Crystal, Space group, Case, Theory, Remark, Isotropic ¹⁹⁷Au hyperfine coupling a [MHz], Axial ¹⁹⁷Au hyperfine coupling b (A∥ = a + 2b) [MHz]
diamond cubic Si, Fd-3m, "Au on Si's site next to interstitial Mn, charge -1, spin 5/2, about C3v symmetry, nucleus: Au with 4 Si at 2.33 to 2.43 Å and 1 Mn at 2.52 Å, part of the defect, 2.52 Å from the atom with the most spin", r2SCAN on HSE06 geometries, transition-metal guests' couplings missed their lab check; sensitive to the k-mesh, 2.00, -0.96